Simulation summary

compound, space group, system, theory, result
Mg2Pt5Sb, Pbam, -, AM05, DOS near EF (about ±0.4 eV) 0.368 states/eV per atom
rhombohedral Cu3Ni3S8, "R-3m, no. 166", "substitutional Au impurity at the Cu site (6-fold site), 1 out of 6", r2SCAN+SOC, substitution energy E_sub 0.74 eV